manganese iron gold nitride (Mn$_{5}$FeAu$_{2}$N$_{2}$) (I4/mmm, tetragonal) / r2SCAN / ρ 9.761 g cm⁻³ / mean distance to the closest neighbouring atom 2.160 Å / cell parameter a 5.679 Å / lattice parameter c 7.939 Å / mean distance d$_{avg}$ of the 2 nearest atoms from the Mn site 2.002 Å
Mn$_{5}$Pt intermetallic (Cmmm, orthorhombic) / r2SCAN / ρ 8.922 g cm⁻³ / mean distance to the closest neighbouring atom 2.725 Å / cell parameter a 3.888 Å / lattice parameter b 11.55 Å / lattice parameter c 3.895 Å / mean distance d$_{avg}$ of the 12 nearest atoms from the Pt site 2.739 Å
Ga$_{2}$In$_{3}$NSb$_{4}$ (Imm2, orthorhombic) / r2SCAN / ρ 5.854 g cm⁻³ / mean distance to the closest neighbouring atom 2.584 Å / cell parameter a 4.257 Å / lattice parameter b 4.320 Å / lattice parameter c 30.38 Å / mean distance d$_{avg}$ of the 4 nearest atoms from the N site 2.305 Å
aluminum cesium silver oxide (Al$_{2}$CsAgO$_{4}$) (P$\bar{6}$m2, hexagonal) / r2SCAN / ρ 5.685 g cm⁻³ / mean distance to the closest neighbouring atom 2.075 Å / cell parameter a 3.030 Å / lattice parameter c 13.18 Å / mean distance d$_{avg}$ of the 2 nearest atoms from the Cs site 2.629 Å
Cr$_{4}$Mo$_{3}$ intermetallic (C2/m, monoclinic) / r2SCAN / ρ 8.858 g cm⁻³ / mean distance to the closest neighbouring atom 2.551 Å / cell parameter a 8.942 Å / lattice parameter b 4.211 Å / lattice parameter c 4.963 Å / β angle of the conventional unit cell 96.00 deg
copper tin oxide (CuSn$_{2}$O$_{3}$) (P4mm, tetragonal) / rev-vdW-DF2 / ρ 5.938 g cm⁻³ / mean distance to the closest neighbouring atom 2.101 Å / cell parameter a 3.846 Å / lattice parameter c 13.19 Å / mean distance d$_{avg}$ of the 4 nearest atoms from the Cu site 1.957 Å
dysprosium molybdenum oxide (DyMoO$_{4}$) (I4$_{1}$/amd, tetragonal) / PBEsol / ρ 6.199 g cm⁻³ / mean distance to the closest neighbouring atom 1.887 Å / cell parameter a 7.290 Å / lattice parameter c 6.501 Å / mean distance d$_{avg}$ of the 8 nearest atoms from the Dy site 2.410 Å
Pd3CoPtNi5 (Pm) / PBEsol / ρ 11.73 g cm⁻³ / mean distance to the closest neighbouring atom 2.514 Å / cell parameter a 6.344 Å / lattice parameter b 2.635 Å / lattice parameter c 7.550 Å / β angle of the conventional unit cell 103.5 deg